[DFT-PBEsol] Ag2AsNbO6 (P-1): lowest optical phonon at the zone centre (negative if imaginary) = 33.09 cm⁻¹, mean electronic relative permittivity = 4.749, long-wavelength refractive index (mean over directions) = 2.179
[SevenNet-l3i5 (machine-learned potential)] FeCo4Pd (P3m1), on the lattice of FeCo4Ni: lowest optical phonon at the zone centre (negative if imaginary) = 71.44 cm⁻¹
[DFT-PBEsol] GeP2 (Pa-3): lowest optical phonon at the zone centre (negative if imaginary) = 85.59 cm⁻¹
[DFT-PBEsol] MgPb3SSeTe2 (Pm): lowest optical phonon at the zone centre (negative if imaginary) = 26.86 cm⁻¹
[DFT (r2SCAN)] HfCu2 (P6/mmm) (remark: doubtful): lowest optical phonon at the zone centre (negative if imaginary) = 118.2 cm⁻¹
[DFT-PBEsol] AuPbCl3 (Pm): lowest optical phonon at the zone centre (negative if imaginary) = 42.87 cm⁻¹, mean electronic relative permittivity = 3.968, long-wavelength refractive index (mean over directions) = 1.992
[rVV10] La4AsPCl4 (C2/m): lowest optical phonon at the zone centre (negative if imaginary) = 71.89 cm⁻¹
[DFT-PBEsol] In2SiSTe2 (P3m1) (remark: doubtful: it relaxed to a cell whose proportions differ from the given one's by over 8%): lowest optical phonon at the zone centre (negative if imaginary) = 48.77 cm⁻¹